Crystal  Symmetry  System  Theory  Remark  Result
Si  Fd-3m  Si-site O at the (111) ISF, defect charge of 0  r2SCAN (VASP)  -  relaxation volume far from the fault -11.9 Å^3
face-centered cubic Al  -  H_i, ground-state configuration along the migration path  r²SCAN  a rival form or path lies close; the same calculation in PBEsol missed its lab check  V_rel 4.3 Å^3
alpha-Al2O3  R-3c  N on O's site next to N on O's site, in its lowest form at each charge  r²SCAN  not checked against measurements  relaxation volume for q = +1, E_F at the VBM 5.7 Å^3; relaxation volume of the defect with charge +1, electron chemical potential at the CBM 13.6 Å^3
hexagonal La2O3  P-3m1  Bi on La's site, in its lowest form at each charge  r²SCAN  not checked against measurements  Ω_rel at q = 0 -0.2 Å^3; rate of change of formation energy with (001) in-plane biaxial tensile strain at charge 0 14 meV/%; strain derivative of the defect formation energy under uniaxial tension along [100], charge state 0 3 meV/%
fluorite-type CoSi2  Fm-3m  Zr on Co's site  r²SCAN  not checked against measurements  V_rel 17.6 Å^3; minimum dE_f/dε over defect orientations for biaxial tensile strain in the (001) plane -441 meV/%; largest (most positive or least negative) strain derivative of the formation energy among defect orientations, (001) biaxial tension -38 meV/%; minimum ∂E_form/∂ε over orientations, uniaxial tension along [100] with lateral relaxation -138 meV/%; strain derivative of the defect formation energy for uniaxial stress along [100] (tensile strain positive), maximum over defect orientations 114 meV/%
α-Ti  P63/mmc  Va_Ti, ground-state configuration along the migration path  RPBE  the same calculation in PBEsol missed its lab check  V_rel -6.5 Å^3
α-CaF2  -  La_Ca, lowest-energy configuration for each charge state  HSE  not checked against measurements  relaxation volume for q = +1, E_F at the VBM 10.0 Å^3; relaxation volume of the defect with charge +1, electron chemical potential at the CBM 22.2 Å^3; linear strain dependence of the formation energy under in-plane biaxial tension on (001), defect charge +1, Fermi level pinned at the valence band edge -77 meV/%; formation energy strain slope, uniaxial tension ∥ [110], q = +1, E_F − E_VBM = 0 -20 meV/%
MgO  Fm-3m  Zr on Mg's site, in its lowest form at each charge  r²SCAN  not checked against measurements  relaxation volume for q = +1, E_F at the VBM 9.8 Å^3; relaxation volume of the defect with charge +1, electron chemical potential at the CBM 19.6 Å^3